Calculated properties

Crystal & Symmetry & Theory & Plasma frequency [eV] & vF,rms [×10⁵ m/s] & Electrical resistivity times electron MFP [×10⁻¹⁶ Ω m²] & Charge-current spin polarization Pj [%] \\
\hline
Mg2Sc6O & Fm-3m & r2SCAN & 2.59 & 2.55 & 20.4 & 34 \\